First-principles data

rev-vdW-DF2 gives the reaction H2* + I* → HI* + H* on Al-terminated θ-CuAl2(001) precovered with 6.8 I per nm² (1.46 nm² cell) (remark: not checked against measurements; the surface itself rearranges) a surface reaction energy ΔE, each adsorbate in its own cell of 0.11 eV.
r2SCAN+rVV10 gives the band of the N-H stretch of weakly hydrogen-bonded NH bonded to Al and Hf (one mode per cell) at the reacting site after the step N-H* + Hf(NMe2)4 → N-Hf(NMe2)3* + HNMe2 on saturated AlN(10-10) with one Al–NH2 bond per topmost Al and one N–H bond per topmost N (0.9 nm² cell) (remark: noisy force constants; the product may have lower forms) a wave number (harmonic) of 3401 1/cm and a ν̃_harm with H replaced by ²H of 2481 1/cm.
r2SCAN meta-GGA predicts that an O atom (bonded to 4 In at 2.11 to 2.22 Å) in amorphous In-Ga-O with In:Ga = 3:1 (defect-free, quenched sample 7) (remark: such values missed their lab check; a learned potential made the glass) has a NQCC C_Q for ¹⁷O of 0.99 MHz and an electric-field-gradient (EFG) asymmetry η of 0.75.
r2SCAN+rVV10 gives the band of the bend of NH bonded to two Si (one mode per cell) at the reacting site after the step N-MoF5* + NH3 → N-MoF4(NH2)* + HF (earlier: MoF6 binds at N-H and loses F as HF; one surface proton had also moved) on (0001) surface of β-Si3N4 bearing 6.0 NH2 and 6.0 NH per square nanometer (1.5 nm² cell) (remark: not checked against measurements; the product may have lower forms) a per-cell infrared absorption intensity for light polarized normal to the surface of 1.6 km/mol.
r2SCAN ΔSCF on r2SCAN+rVV10 geometries gives a surface Ta atom (bonded to H and 10 Ta, and to 2 Si of the adsorbate; 0.1 Å above the adsorbate-free surface's top heavy atom) beside reacted Si2H6 (split into H2Si2 (on Ta) and 4 × H (on Ta)) on uncovered (110) face of tantalum (coverage 0.81 per nm²) (remark: its lab check passed, but had no case like this; other products may be lower) a Ta 4f7/2 binding energy (referenced to the Fermi level, calibrated to one measured line) of 21.95 eV, a Ta 4f7/2 core-level shift with respect to the substrate line of 0.38 eV, an initial-state contribution to the Ta 4f7/2 core-level shift relative to the substrate peak of 0.35 eV and a Ta 4f7/2 final-state shift vs. the substrate line of 0.03 eV.
HSE06+D3(BJ) predicts that an extra hydrogen atom in an interstitial position near the boundary between Al2O3 (amorphous) and WSe2 (monolayer) (4.8 Å into the amorphous Al2O3 from interface 1, bonded to 1 O at charge +1, bonded to 2 Al at charge -1) (remark: one site in one model; includes a wider rearrangement of the stack; its depth differs with its charge; this method missed its lab check; includes rebonding) has a mass-weighted structural difference between the equilibrium geometries in charge states +1 and -1 of 10.7 amu^½ Å.
rev-vdW-DF2 gives the elementary step Ir(hfac)(CO)2* → Ir(CF3C(O)CC(CF3)O)(CO)2* + H* on Al-precovered Ir(211) (4.4 Al/nm²) (1.82 nm² cell, hfac: hexafluoroacetylacetonate) (remark: the barrier may be too high, as the path starts above the reactants' lowest state) a carbon-hydrogen distance in the activated complex (bond being broken) of 1.69 Å, a ν_imag of the transition state (magnitude, slab frozen) of 831 1/cm, a net adsorbate charge at the transition state from Bader analysis of -2.72 e and a zero-point energy contribution to the forward activation barrier of -0.21 eV.
optB88-vdW on rev-vdW-DF2 geometries gives an ordered monolayer of the phosphonic acid C4H11O3P (R-PO(OH)2 → RPO3H* + ½ H2, R = butyl) on bare WC(0001), ending in W (3.42 molecules per nm², 1 per cell) (remark: this kind of calculation missed its lab check; such changes were mostly too negative; noisy by about 0.05 eV) a work-function modification Δϕ due to the coating of -2.56 eV.
binary-encounter-Bethe (BEB) theory on G0W0 levels//ωB97X-D3(BJ) predicts that gaseous TeMe(SH) (name: methyl(sulfanyl)tellurium) (remark: not checked against measurements) has a rate coefficient for ionization by electron impact (Maxwell–Boltzmann distribution, k_BT_e = 2 eV) of 9.1e-16 m³/s, a rate coefficient for ionization by electron impact (Maxwell–Boltzmann distribution, k_BT_e = 3 eV) of 5.6e-15 m³/s, a rate coefficient for ionization by electron impact (Maxwell–Boltzmann distribution, k_BT_e = 5 eV) of 2.8e-14 m³/s and a rate coefficient for ionization by electron impact (Maxwell–Boltzmann distribution, k_BT_e = 10 eV) of 1.2e-13 m³/s.
r2SCAN+rVV10 predicts that polar orthorhombic (Pca21) HfO2 with Sc on 6.25% of the cation sites and compensating vacancies on 1.56% of the O sites ((001) film at -2% biaxial strain, one quasi-random Hf30Sc2O63 cell, uniform polarization reversal with the polar and spacer layers swapping roles) (remark: this method missed its lab check; real films switch at far lower fields) has an Ec (intrinsic, max. path slope, forward) of 16.1 MV/cm and a backward intrinsic coercive field (maximum-slope estimate from the switching path) of 15.3 MV/cm.
rev-vdW-DF2 gives MoOI2 adsorbed on the (110) facet of tetragonal-phase MoSi2 terminated by molybdenum and silicon (remark: this method missed its lab check on binding energies) a harmonic Gibbs free energy of adsorption at 10 Pa and 200 °C of -3.70 eV, a harmonic Gibbs free energy of adsorption at 10 Pa and 300 °C of -3.38 eV and a harmonic Gibbs free energy of adsorption at 10 Pa and 400 °C of -3.07 eV.
r2SCAN meta-GGA gives a silicon atom occupying an indium lattice site paired with an aluminum atom occupying an indium lattice site in bixbyite indium(III) oxide (Ia-3) (charge +1, C1 symmetry, local vibrational mode: the highest of 8 found about its light atoms, mainly a stretch of O-Si) (remark: its lab check passed, but had no case like this; the structure may be metastable in r2SCAN; the defect has a further local mode, which wasn't calculated) a ²⁸Si→³⁰Si isotope shift of the harmonic frequency for the defect's Si atom of -12.0 1/cm and a harmonic wavenumber shift Δν for ¹⁸O-for-¹⁶O substitution at one oxygen atom 1.67 Å from the defect's silicon of -12.6 1/cm.
PBEsol on r2SCAN+rVV10 geometries gives a freestanding HfO2 membrane with (010) faces and 6 cation layers, derived from the polar oIII polymorph (Pca2_1) (polar axis c, 2×1 cell, bare, doped with 1 Si for Hf per 53 Å² cell, dopants in the middle layers) (remark: not checked against measurements; its sign can depend on which middle layer the dopants took) a doping-induced change in the work function difference between faces (initially higher vacuum-level face minus initially lower) of 0.05 eV.
optB88-vdW on rev-vdW-DF2 geometries predicts that an ordered monolayer of the alcohol C10H5F17O (R-OH → RO* + H*, R = 1H,1H,2H,2H-perfluorodecyl, H* on a surface anion) on clean wz-ZnO(10-10) surface (remark: this kind of calculation missed its lab check; at one density or more, protons moved, so the layer isn't quite the equation's product) has a coverage Γ of lowest E per molecule (tested at 1.99, 2.39 and 2.98) of 1.99 molecules/nm².
ωB97M-V/SMD//B3LYP-D4 predicts that intermediate 2 of Hf-O bond cleavage of HfF3-OHf(OH)3, a cluster model of HfO2, by H2O2 in water with the O-O bond of H2O2 kept intact (3 further explicit waters, etchant at 1 mol/L, a path on which the metal first binds the new group; at this point: with the bond whole and a new group other than water on the metal) has a Wiberg bond index of the Hf–O bond to the leaving group of 0.46, a q_IAO(central Hf) of 1.80 e and an IAO charge on the leaving O of -0.82 e.
CCSD(T)//ωB97X-D3(BJ) gives the gas-phase ion-pair formation e⁻ + S(OEt)2 → S(OEt)⁻ + OEt⁺ (rearranged) + e⁻ (remark: not checked against measurements) a 0 K thermochemical limit for the reaction of 7.39 eV.
ωB97M-V/C-PCM//B3LYP-D4 with no outer waters predicts that the aqueous complexation of [Bi(C6H4O2)(H2O)3]⁺ by C6H4O2²⁻ yielding [Bi(C6H4O2)2]⁻ + 3 H2O (ligand, in any protonation state: catecholate) (remark: the same calculation in ωB97M-V/SMD missed its lab check) has a log₁₀ K_bind (25 °C) of 42.9.
RPBE ΔSCF on r2SCAN+rVV10 geometries gives an N atom (bonded to 2 C and Sn; N-C 1.44 Å, N-Sn 2.02 Å) of intact adsorbed Sn(NMe2)4 on bare TiN (100) substrate (coverage 0.86 per nm²) (remark: not checked against measurements; at best metastable, as a reacted form is lower; the hole is probably overscreened in this small cell; a charge-transfer final state, so the main line may lie higher) a vacuum-referenced N 1s binding-energy shift (using the adsorbate-free surface work function) relative to N bonded to 2 C and Sn in gaseous Sn(NMe2)4 of -1.28 eV.
optB88-vdW//rev-vdW-DF2 predicts that adsorbed F atom on the Si-terminated (110) surface of Mo3Si carrying 17.7 preadsorbed Si per nm² (1.35 nm² cell) (remark: the same calculation in rev-vdW-DF2 missed its lab check on clean surfaces; the search may have missed a lower arrangement of the layer) has a surface binding energy of the adsorbate, Eb (negative if bound) of -5.36 eV and a ΔE_ads relative to the clean surface (positive = weaker adsorption) of -0.28 eV.
r2SCAN ΔSCF on r2SCAN+rVV10 geometries gives a Si atom (bonded to 3 Cl and Si) of intact adsorbed Si2Cl6 on bare monoclinic HfO2(001) (coverage 0.95 per nm²) (remark: not checked against measurements; the surface is metastable, as it has a lower form; at best metastable, as a reacted form is lower) a Si 2p3/2 core-level shift with respect to Si bound to 3 Cl and another Si in gaseous Si2Cl6 of -1.73 eV, a ΔBE_initial-state(Si 2p3/2) vs. Si bonded to 3 Cl and Si in Si2Cl6(g) of -0.58 eV and a final-state contribution to the Si 2p3/2 core-level shift relative to Si bonded to 3 Cl and Si in gas-phase Si2Cl6 of -1.15 eV.
HSE06 on r2SCAN geometries predicts that a Ga atom (bonded to 4 O; 3.97 Å from the defect) (the higher in coupling of 2 such) at an O vacancy with one H 4.2 Å away (charge -1; as H on metal; the missing O was bonded to 4 Zn; the metals nearest to the vacant site are Zn at 1.5 Å, Zn at 1.7 Å, In at 2.1 Å, Zn at 2.7 Å and Zn at 3.3 Å) in amorphous In-Ga-Zn oxide (In:Ga:Zn = 1:1:4) (remark: such values missed their lab check; a learned potential made the glass; it may ionize in a larger cell; metals trap two of the electrons, and in HSE06 such forms are almost never as stable as charge +1) has a ⁷¹Ga quadrupole coupling constant (C_Q) of 15.9 MHz.
RPBE on rescaled r2SCAN geometries gives an additional S atom in a-WN (in one cell, at the highest saddle of the easiest endless path, with nearby atoms N 2.17, W 2.25, W 2.26, W 2.58, W 2.64, W 2.84 Å away, without zero-point energy) (remark: not checked against measurements; the glass itself settled at a site, which makes this unsure; a most stable site has a host atom moved to another place, and a lower one may have been missed; an unconverged hop may be higher; for H in metallic glasses such barriers are mostly above the measured ones; a learned potential made the glass) a diffusivity activation energy (Ea) of 3.89 eV.
BEEF-vdW on rev-vdW-DF2 geometries predicts that an ordered monolayer of the carboxylic acid C7H6O2 (R-COOH → RCOO* + H*, R = phenyl, H* on a surface anion) on uncoated GaN(10-10) substrate (3.04 molecules per nm², 1 per cell) (remark: this kind of calculation missed its lab check; such changes were mostly too negative) has a work function change upon coating (vacuum level shift, no band bending) of -1.34 eV.
r2SCAN with half a core hole predicts that an O atom (neighbours Zn at 1.98 Å (which has 4 O), Zn at 2.02 Å (5 O), Ga at 2.03 Å (5 O), In at 2.07 Å (4 O)) in amorphous phase of In-Ga-Zn-O with 1:3:2 cation stoichiometry (defect-free, quenched sample 7, 1 eV broadening, energy scale calibrated to ZnO's measured peak) (remark: not checked against measurements; a learned potential made the glass) has a maximum cross-section σ_max of the 1st of 3 O K-edge absorption peaks of 1.04 Mb, an O K-edge absorption cross section at the 2nd of 3 peaks of 0.89 Mb and an O K-edge NEXAFS cross section at the 3rd of 3 maxima of 0.76 Mb.